Simulation summary

According to DFT (r2SCAN), C_2O≡Si• near the interface of SiO2 on 3C-SiC(001) (0.7 Å into the 3C-SiC from interface 1, Fermi level at the VBM of 3C-SiC, against H2 molecules) (remark: one site in one model; not checked against measurements) has a defect formation energy from the H-passivated site, charge state +1 of 0.46 eV, a defect formation energy from the H-passivated site, charge state 0 of 1.45 eV and a defect formation energy from the H-passivated site, charge state -1 of 3.95 eV.
At the hybrid DFT (HSE06) level, an N dangling bond (backed by two Si) near the interface of Si3N4 on GaN(1-100) (3.4 Å into the amorphous Si3N4 from interface 2, Fermi level at the VBM of GaN, against H2 molecules) (remark: one site in one model; not checked against measurements) shows a defect formation energy from the H-passivated site, charge state +1 of 0.15 eV, a defect formation energy from the H-passivated site, charge state 0 of 2.22 eV and a defect formation energy from the H-passivated site, charge state -1 of 4.51 eV.
According to hybrid DFT (HSE06), a Sb_2O≡Ga• centre near the interface of Al2O3 on Ga-terminated GaSb(001) (0.0 Å into the GaSb from interface 1, the upper cation-terminated (001) face of GaSb against Al2O3, Fermi level at the VBM of GaSb, against H2 molecules) (remark: one site in one model; not checked against measurements) has a defect formation energy from the H-passivated site, charge state +1 of 0.18 eV, a defect formation energy from the H-passivated site, charge state 0 of 0.63 eV and a defect formation energy from the H-passivated site, charge state -1 of 0.92 eV.